Calculated properties

rVV10 gives Se substituting for S (site 1 of 4) in WSnS2Te2 in P1 (1 in 8) a density of states within about 0.4 eV of the Fermi level of 0.429 states/eV per atom.
r2SCAN predicts that Sb substituting for Co in CoB2O4 in C2/c (25% Sb) (remark: not the ground state) has a net spin moment of the cell of 8 μB and a largest spin moment on one atom of 2.504 μB.
PBEsol gives a neutral H monovacancy (V_H) (site 2 of 2) in Na5H4F in R-3m, no. 166 (40-atom cell, chemical potentials of the pure elements) a formation energy of 1.17 eV.
PBEsol gives Sb substituting for S (site 2 of 3) in Cu3AsS4 in Pmn21 (1 in 16) a density of states within about 0.4 eV of the Fermi level of 0.330 states/eV per atom.
LDA gives a Ta atom occupying a Zr lattice site (Ta_Zr) in ZrWO4 in I41/amd, no. 141 (1 in every 4 substituted) (remark: doubtful: it includes the strain energy of another functional's geometry) a substitution energy of 3.02 eV.
vdW-DF-cx predicts that an As atom occupying a Bi lattice site (As_Bi) in CsKPb2Bi2 in Cm, no. 8 (1 in every 12 substituted) (remark: doubtful: it includes the strain energy of another functional's geometry) has a substitution energy of 0.10 eV.
PBEsol gives Mg3Zn2SSe4 in C2 a longitudinal speed of sound in a polycrystal of 4.641 km/s, a transverse speed of sound in a polycrystal of 2.269 km/s and an elastic Debye temperature of 263.5 K.
r2SCAN predicts that a neutral Fe vacancy (site 2 of 3) in La2YFe9 in R-3m (36-atom cell) has a density of states within about 0.4 eV of the Fermi level of 0.797 states/eV per atom, a spin polarisation near the Fermi level of -48.80 %, a net spin moment of the cell of 59.04 μB and a largest spin moment on one atom of 2.809 μB.
PBEsol gives the (001) face of wolframite-type magnesium wolframate in P2/c, no. 13 (7.4 Å thick layer) a mean distance to the nearest neighbour of 1.850 Å, a distance between the film's outermost nuclei of 6.786 Å and a shortest distance between two atoms of 1.767 Å.
MACE-MPA-0 (machine-learned potential) predicts that W5Ta3Mo in Imm2, no. 44 has a shear modulus (Hill average) of 120.7 GPa, a Young's modulus (Hill average) of 322.4 GPa, a highest zone-centre vibration of the computed cell of 217.8 cm⁻¹, an energy of mixing from W5Mo4 and W5Ta4 in the I4/mmm structure of -36.20 meV/atom, a Poisson's ratio (Hill average) of 0.336 and a longitudinal speed of sound in a polycrystal of 5.321 km/s.
r²SCAN+SOC predicts that the (10-10) surface of MgIr2 in P63/mmc (4.5 Å film) has a work function of 4.23 eV.
r²SCAN+SOC predicts that a Pb atom occupying a Ga lattice site (Pb_Ga) in Hf5Ga in Cmmm, no. 65 (1 in every 6 substituted) has a density of states within about 0.4 eV of the Fermi level of 0.964 states/eV per atom.